## Mn5Au [P-62m]
GGA-PBEsol results
lowest ω_opt(Γ) (< 0 if imaginary): 137.2 cm⁻¹

## Sc2Ni2Zn [Immm], -2.25% biaxial strain in the (010) plane
PBEsol+DMFT results
largest lasting magnetic moment of any d shell in the paramagnetic regime: 0.033 μB
largest instantaneous d-shell magnetic moment: 0.984 μB
quasiparticle mass enhancement 1/Z: 1.083

## gamma-titanium monoaluminide [P4/mmm], [110], [001] shear strain component = +1.5%
BLYP results
calculated bandgap: 0.0 eV
observed: unstrained TiAl (phase not stated): band gap = 0 eV (metallic, no gap)

## Br [P21/c]
rev-vdW-DF2 results
remark: doubtful
unit-cell edge length a: 4.134 Å
b-axis lattice constant: 4.138 Å
∠(a, c) of the conventional cell: 117.5 deg

## rhombohedral copper dioxide [R-3m]
r2SCAN+rVV10 results
electronic DOS in a window of about ±0.2 eV centered on the Fermi energy: 0.876 states/eV per atom
mean Fermi velocity ⟨vF⟩: 2.308 10⁵ m/s

## tetragonal intermetallic Nb₃In [P4/mmm]
r²SCAN results
remark: doubtful
mean Fermi velocity ⟨vF⟩: 3.260 10⁵ m/s

## trigonal intermetallic Hf₃FeCo₂ [P-3m1], [11-20], [1-100] shear strain component = +6.75%
BEEF-vdW results
calculated bandgap: 0.0 eV

## tetragonal intermetallic TaFe₆Ga [P4/mmm]
GGA-PBEsol results
unit-cell edge length a: 3.550 Å
unit-cell parameter c: 7.591 Å
calculated density: 10.17 g cm⁻³
mean distance to the closest neighbouring atom: 2.510 Å
shortest center-to-vertex distance in the Ta coordination polyhedron: 2.510 Å
longest Ta–neighbour distance in the first coordination sphere: 2.664 Å